Compound	Space group	Case	Theory	Remark	Result
YSc3Pt4Ag4	Cm	-	PET-MAD-S 1.6 (machine-learned potential)	-	G_VRH 31.13 GPa; VRH Young's modulus 85.29 GPa; highest phonon frequency at q = 0 for the cell used in the calculation 222.8 cm⁻¹; isotropic Poisson ratio (VRH) 0.370; aggregate compressional wave velocity VP 3.747 km/s; transverse sound velocity vt of the polycrystalline aggregate 1.703 km/s
hexagonal Ti4AuSiN2	P-6m2, #187	Au_i⁰ defect, supercell of 32 atoms	r2SCAN	-	density of states within about 0.4 eV of the Fermi energy 0.501 states/eV per atom
tetragonal Pt9Pd2Sb	P4/mmm, #123	V_Pd⁰ defect, supercell of 24 atoms	HSE06	-	density of states within about 0.4 eV of the Fermi energy 0.757 states/eV per atom
Ga2S2Te	I41md	Re substituting for Ga, 1 in 16	r2SCAN	-	theoretical gap between the highest occupied and lowest unoccupied levels 0.796 eV
Ag3AsSe4	P-43m	-	r²SCAN+SOC	-	density of states within about 0.4 eV of the Fermi energy 0.379 states/eV per atom
hexagonal SrPtZn	P-6m2, #187	-	r²SCAN+rVV10	-	density of states within about 0.4 eV of the Fermi energy 0.370 states/eV per atom
(100) tetragonal Rh2Pt surface	I4/mmm, #139	5.4 Å thick	HSE06	doubtful	density of states within about 0.2 eV of the Fermi energy 1.051 states/eV per atom
(11-20) trigonal InB2P2As surface	P3m1, #156	3.5 Å thick	r2SCAN	-	theoretical minimum direct band gap 1.652 eV
AgIn2SbSe2	I-4m2	-	PBEsol	-	V/N 29.7 A^3/atom
tetragonal Ti4N5	I4/m, #87	-	PBEsol	-	V/N 10.0 A^3/atom
(010) monoclinic Ba2SbSnP surface	P2_1/m, #11	6.9 Å thick	LDA	-	EA 2.91 eV
orthorhombic Mg2CdHgZn4Te8	Amm2, #38	-	HSE06	-	mean interatomic distance between mercury and its 4 nearest neighbouring atoms 2.830 Å
(11-20) rhombohedral Co4Pt2Cu surface	R-3m, #166	5.2 Å thick	PET-OMat-S (machine-learned potential)	-	specific surface energy 2.12 J/m^2
triclinic Pd8Ni3Pt	P1, #1	-	r2SCAN	doubtful: the cell and its end members may not have kept one structure	energy of mixing ΔE_mix (reference states: Pd2Ni and Pd2Pt, both in space group C2/m) 2.467 meV atom⁻¹
rhombohedral CdHgZn2Te4	R3m, #160	Ag_Zn defect (site 2 of 2), 1 out of 8	r²SCAN+SOC	doubtful: it includes the strain energy of another functional's geometry	substitution energy E_sub 1.08 eV
monoclinic HfTi3S2Se4Te2	Cm, #8	-	rev-vdW-DF2	-	formation energy per atom -1.15 eV/atom
cubic Yb2RuH6	Fm-3m, #225	V_Yb⁰ defect, pure-element reservoirs, 36-atom supercell	SCAN+rVV10	doubtful: it includes the strain energy of another functional's geometry	formation energy E_f 7.78 eV
cristobalite-type GeO2	P4_12_12, #92	O_i⁰ defect, 24-site supercell, μ_O at the O-rich limit	PBEsol	-	formation energy E_f 1.65 eV
monoclinic La7RuPt4	Cm, #8	Au_Pt defect (site 4 of 4), 1 out of 12	MACE-MPA-0 (machine-learned potential)	-	substitution energy E_sub 0.93 eV
rhombohedral Zr3Ti5N8	R-3m, #166	-	optB88-vdW	-	density of states within about 0.4 eV of the Fermi energy 0.407 states/eV per atom
tetragonal FeNiGa2	P4/mmm, #123	Zn_Fe defect, 1 out of 8	r²SCAN+rVV10	doubtful: the cells may be in different spin or electronic states, so their differences needn't come from the stated change	substitution energy E_sub -0.84 eV
orthorhombic Ca2MgCu3Sn4	C222, #21	Hf_Ca defect, 1 out of 6	optPBE-vdW	-	density of states within about 0.4 eV of the Fermi energy 0.348 states/eV per atom
(100) orthorhombic Rh3Ga surface	Pmmn, #59	4.4 Å thick	HSE06	-	work function φ 4.74 eV
tetragonal Ta5Mo4Ni	P4/mmm, #123	-	r2SCAN	-	V/N 16.2 A^3/atom
cubic HfFe5	F-43m, #216	Al_Fe defect (16-fold site), 1 out of 20	PBEsol	-	substitution energy E_sub -1.16 eV
Ti5TaCo6	-	thin film exposing the (010) face, ~12 Å thick ({110} of the parent cubic lattice), outermost Co replaced by Pt	PBEsol	doubtful	work function φ 4.29 eV
(100) tetragonal CaGa3Al surface	I4mm, #107	8.6 Å thick	HSE06	-	theoretical VBM–CBM gap 0.00 eV
tetragonal KCaAs	P4/nmm, #129	-	PBEsol	without LO-TO splitting	highest Γ-point phonon frequency 228 cm⁻¹
M-YNbO4	-	Pd_Nb defect, 1 out of 8	HSE06	-	unit cell dimension a 6.950 Å; b 10.95 Å; cell length c 5.043 Å; relative change in volume per atom -0.499 %
(100) tetragonal ScRu4Sn3 surface	I4/mmm, #139	4.5 Å thick	PET-OMat-S (machine-learned potential)	-	specific surface energy 1.47 J/m^2
tetragonal CsKAu2	P4/mmm, #123	-	r2SCAN	-	energy of mixing ΔE_mix (reference states: CsAu and KAu, both in space group Pm-3m) 29.32 meV atom⁻¹
Hf3TaSe8	-	neutral Ta-on-Hf antisite (site 2 of 2) in a sheet, 36-atom cell	v2-sregTM	-	work function φ 5.14 eV